Calculated properties

Within HSE06, rhombohedral Al4C3 (R-3m) (+2.4% uniaxial strain along [11-20]) is found to have a theoretical Eg (direct) of 2.863 eV.
Mg2ZnC3N6 (C2/m, No. 12) (pressurized to 16 GPa) was studied in BEEF-vdW, where its theoretical Eg (direct) equals 3.551 eV.
Within HSE06, InGa4P3As2 (Imm2) is found to have a theoretical Eg (direct) of 1.729 eV.
CaZn4Se4Te (Imm2, No. 44) was studied in DSH+SOC, where its theoretical Eg (direct) equals 2.308 eV.